Zr on La's site next to a vacancy of La in hexagonal La2O3 (P-3m1) was studied in PBE0, where its binding energy (positive if they attract) (Zr_La(+1) + v_La(-3) → Zr_La–v_La(-2)) equals 0.69 eV.
Within r²SCAN, the (100) surface plane of Sr$_3$Zr$_2$O$_7$ (strontium zirconium oxide) (I4/mmm) (Sr$_3$Zr$_2$O$_7$-terminated, with Sr$_3$Zr$_2$O$_7$ beneath, from the bulk band edges) is found to have an electron affinity of 0.80 eV.
Within r2SCAN+rVV10, the (100) surface plane of TiS$_3$ (titanium sulfide) (P2$_1$/m) (S-terminated, with S and Ti beneath, from the bulk band edges) is found to have an electron affinity of 4.89 eV.
Within r²SCAN, the (010) surface plane of PrCuGe$_2$ (praseodymium copper germanide) (Cmcm) (Pr-terminated, with Ge beneath) is found to have a work function of 2.34 eV.
A disordered solid solution of AgIn(Te$_{0.1}$Se$_{0.9}$)$_2$ (I$\bar{4}$2d) was studied in HSE06, where its calculated gap bowing equals 0.40 eV.
ordered Mg$_{0.75}$Cd$_{0.25}$O(100) (Pmn2$_1$) (O-terminated, with 2 Mg beneath, from the bulk band edges) was studied in r²SCAN, where its electron affinity equals 3.45 eV.
Within r2SCAN+rVV10, ZrS$_2$Cl$_2$ (C2/m) is found to have a nearest neighbours (S–S) of 2.06 Å and a nearest neighbours (Zr–Cl) of 2.55 Å.
Within r²SCAN, the (0001) surface of Pr5Sn3 (P63/mcm) (ending in 2 Pr over Pr3Sn3) is found to have a work function of 2.32 eV.
Within r²SCAN, the (001) surface plane of CaCuO$_2$ (calcium copper oxide) (Cmmm) (terminated by a half layer of Ca, with CuO$_2$ beneath, from the bulk band edges) (remark: The ionisation energy lies outside the usual range, so it may be wrong) is found to have an electron affinity of 0.31 eV.
The (10-11) surface of SrV6O11 (P63/mmc) (ending in half a plane of O over V) was studied in r²SCAN, where its work function equals 3.71 eV.
The (001) surface plane of Pt$_5$ZnP (platinum zinc phosphide) (P4/mmm) (terminated by a half layer of P, with 2 Pt beneath) was studied in r²SCAN, where its surface energy equals 1.43 J/m².
The (001) surface plane of MgGa$_2$SnAs$_4$ (magnesium gallium tin arsenide) (I$\bar{4}$2m) (terminated by a half layer of Ga, with 2 As beneath, from the bulk band edges) was studied in r2SCAN+rVV10, where its ionization potential equals 5.09 eV.
Within r2SCAN+rVV10 with HSE06 band edges, S on Bi's site in Bi3GaS6 (Cmc21) (site 8b at 0.19 0.4 0.07, in the growth that favours it most) (remark: further charges may be stable) is found to have a formation energy with Fermi level at valence band top (charge +1) of 0.07 eV, a formation energy with Fermi level at valence band top (charge 0) of 1.00 eV and a formation energy with Fermi level at valence band top (charge -1) of 1.91 eV.
U$_2$N$_2$Se(0001) (P$\bar{3}$m1) (terminated by a half layer of Se, with U beneath) was studied in r²SCAN, where its moment within spheres of topmost atoms (U) equals 1.52 μB.
N on S's site in CsKZrS3 (C2/c) (site 8f at 0.22 0.04 0.5) was studied in r2SCAN+rVV10 with HSE06 band edges, where its emission width at 300 K (electron capture at charge 0) equals 0.51 eV.
Mg vacancy in MgZnSe2 (P-4m2) was studied in r2SCAN+rVV10 with HSE06 band edges (remark: further charges may be stable), where its emission width at 300 K (electron capture at charge -1) equals 0.38 eV.
Within r²SCAN, ordered ZnTe$_{0.2}$Se$_{0.8}$(11$\bar{2}$0) (R3m) (Zn$_5$TeSe$_4$-terminated, with Zn$_5$TeSe$_4$ beneath, from the bulk band edges) is found to have an ionization potential of 5.12 eV.
The (010) surface plane of Bi$_3$O$_5$ (bismuth oxide) (P$\bar{1}$) (Bi-terminated, with Bi, O and 2 O beneath, from the bulk band edges) was studied in r²SCAN, where its electron affinity equals 2.92 eV.
The Mg$_{Cu}$ defect in BiCuS$_2$ (bismuth copper sulfide) (Pnma) was studied in r2SCAN+rVV10 with HSE06 band edges (remark: further charges may be stable), where its transition level above valence band (+1/0) equals 1.12 eV and its transition level below conduction band (+1/0) equals 0.18 eV.
The (111) surface plane of Ca-In compound CaIn (Pm$\bar{3}$m) (In-terminated, with Ca beneath) was studied in r²SCAN, where its work function equals 4.02 eV.
The Br$_{O}$ defect in WOBr$_4$ (I4) (at the chemical potentials of the host's decomposition phases) was studied in r2SCAN+rVV10 with HSE06 band edges, where its formation energy with Fermi level in mid gap equals 0.93 eV.
pyrite-type MnSe$_2$ was studied in r²SCAN, where its net moment equals 0.00 μB per atom. As measured, MnSe2 (P-3m1) has a saturation moment per atom of 1.3 μB (monolayer, film, approximate, MBE-grown on GaSe-seeded GaAs).
Within r2SCAN with HSE06 band edges, the Sb$_{Ga}$ defect in GaSr$_2$SbO$_6$ (I4/m) (in the growth limit that most favours this defect) (remark: further charges may be stable) is found to have a formation energy with Fermi level at valence band top (charge +2) of -4.62 eV, a formation energy with Fermi level at valence band top (charge +1) of -1.45 eV and a formation energy with Fermi level at valence band top (charge 0) of 1.78 eV.
Within r²SCAN, Ti$_4$CO(101) (I4$_1$md) (O-terminated, with Ti and Ti$_2$O beneath and, on the other side, Ti-terminated, with Ti$_2$C, Ti and C beneath) is found to have a mean surface energy of 2.15 J/m² and a mean tensile surface stress averaged over directions of 1.0 N/m.